DFT results

We ran LDA on the C_N defect in a sheet of zirconium nitride bromide (1-in-8 replacement) and found that its substitution energy is 4.75 eV. We ran PET-OMat-S+D3(BJ) (machine-learned potential) on the As_Sb defect (next to 2 Ga and 2 In) in InGaSb2 in P1 (1-in-18 replacement) and found that its substitution energy is -0.26 eV. We ran GGA-PBE on the Pb_Ag defect (site 2 of 3) in Ag5In3 in P-3m1 (1-in-20 replacement) (remark: doubtful) and found that its substitution energy is 0.16 eV. When the Ni_Co defect in CaAgCoAs2 in I-4m2 (1-in-6 replacement) is calculated with GGA-PBE, the substitution energy is -0.53 eV. We ran PET-OMat-S (machine-learned potential) on the Nb_Ti defect in a sheet of Ti3SnS8 (1-in-9 replacement) and found that its substitution energy is 0.82 eV. When the Se_Cl defect in α-beryllium dichloride in Ibam (1-in-20 replacement) is calculated with rVV10, the substitution energy is 2.97 eV. When the Se_As defect (site 2 of 5) in In6PAs5 in P3m1 (1-in-20 replacement) is calculated with GGA-PBEsol (remark: doubtful), the substitution energy is -0.28 eV. We ran GGA-PBE on the Te_Cl defect in tetragonal lanthanum oxide chloride (1-in-8 replacement) and found that its substitution energy is 3.84 eV. When the Cl_S defect (site 1 of 3) in Mo2S3Se in P-3m1 (1-in-18 replacement) is calculated with GGA-PBE (remark: doubtful: it includes the strain energy of another functional's geometry), the substitution energy is 1.09 eV. When the Cd_Ag defect in AgAu in R-3m (1-in-16 replacement) is calculated with optB88-vdW (remark: doubtful: it includes the strain energy of another functional's geometry), the substitution energy is -0.29 eV. When the Mo_Nb defect in full-Heusler NbFe2Al in Fm-3m (1-in-8 replacement) is calculated with MACE-MPA-0 (machine-learned potential), the substitution energy is 0.86 eV. We ran PET-MAD-S 1.6 (machine-learned potential) on the As_Si defect (3-fold site) in SiSn in Ama2 (1-in-16 replacement) and found that its substitution energy is -0.59 eV. When the Se_S defect (next to 2 Hg and 2 Mn) in MnHg2S3 in I-4m2 (1-in-12 replacement) is calculated with MACE-MPA-0 (machine-learned potential), the substitution energy is 0.10 eV. We ran PET-OMat-S (machine-learned potential) on Cu substituting for Al (site 2 of 3) in NbTaAl6 in Cmmm (1 in 24) and found that its substitution energy is 0.38 eV. When the Nb_Mo defect in molybdenum mononitride in Amm2 (-3% biaxial strain in the (10-10) plane, 1/16 doping) is calculated with GGA-PBE (remark: doubtful: it includes the strain energy of another functional's geometry), the substitution energy is -1.58 eV. We ran r²SCAN on the As_N defect (next to 6 Ta) in TaWN2 in Pmm2 (1-in-12 replacement) and found that its substitution energy is 4.99 eV. We ran GGA-PBEsol on the Pb_Li defect (site 1 of 2) in Li2TaNbO6 in R3 (1-in-8 replacement) (remark: doubtful: it includes the strain energy of another functional's geometry) and found that its substitution energy is 4.24 eV. When the B_Ge defect (site 2 of 2) in Ge2PbC3 in P3m1 (1-in-8 replacement) is calculated with vdW-DF-cx (remark: doubtful: it includes the strain energy of another functional's geometry), the substitution energy is -0.05 eV. We ran GGA-PBE on the C_N defect (site 2 of 3) in Sc3InN4 in Fmmm (1-in-16 replacement) and found that its substitution energy is 3.51 eV. When F substituting for O (next to 1 Ga and 3 Zn) in InGaZnO4 in R3m (1 in 16) is calculated with MS2 (remark: doubtful: it includes the strain energy of another functional's geometry), the substitution energy is 0.16 eV. We ran MACE-MPA-0 (machine-learned potential) on the O_N defect (next to 1 Ga and 3 In) in InGaN2 in P3m1 (ε_biaxial = +0.75%, strain plane (0001) in the ordered-cell basis, doping level 1/18) and found that its substitution energy is -2.79 eV. When the Pb_Zr defect (next to 6 N) in Zr3CN2 in P-3m1 (1-in-12 replacement) is calculated with LDA (remark: doubtful: it includes the strain energy of another functional's geometry), the substitution energy is 6.97 eV. We ran GGA-PBE on S substituting for F in CrF3 in R-3c (1 in 24) and found that its substitution energy is 4.35 eV. We ran GGA-PBEsol on the Al_Be defect in antifluorite diberyllium boride (1-in-32 replacement) (remark: doubtful: it includes the strain energy of another functional's geometry) and found that its substitution energy is -0.06 eV. We ran GGA-PBE on the In_Ga defect in CuAu-ordered GaAlAs2 (1-in-8 replacement) (remark: doubtful: it includes the strain energy of another functional's geometry) and found that its substitution energy is 0.26 eV. When the In_Ge defect in MgGa2GeN4 in Pmm2 (ε_biaxial = +2%, strain plane (001) in the ordered-cell basis, doping level 1/4) is calculated with GGA-PBEsol, the substitution energy is 2.08 eV. We ran MACE-MPA-0 (machine-learned potential) on the Ge_P defect (site 4 of 5) in Ga3Al2P5 in Cm (1-in-15 replacement) and found that its substitution energy is 1.48 eV. We ran GGA-PBE on Ge substituting for Al (site 2 of 2) in ScAlN2 in C2/m (1 in 6) and found that its substitution energy is 3.83 eV. We ran PBEsol+D3(BJ) on the S_P defect (next to 4 In) in In2GaP3 in I-4m2 (1-in-15 replacement) (remark: doubtful: it includes the strain energy of another functional's geometry) and found that its substitution energy is -0.03 eV. We ran MACE-MPA-0 (machine-learned potential) on the Al_Sn defect in SnSi2O6 in C2 (1-in-4 replacement) and found that its substitution energy is -2.76 eV. We ran PET-MAD-S 1.6 (machine-learned potential) on the Te_Se defect (site 1 of 6) in NbW3S2Se6 in P3m1 (1-in-18 replacement) (remark: doubtful: it includes the strain energy of another functional's geometry) and found that its substitution energy is 0.91 eV. We ran SevenNet-0 (machine-learned potential) on Pd substituting for Cu in Ni6CuAl in P4/mmm (1 in 4) and found that its substitution energy is 0.22 eV.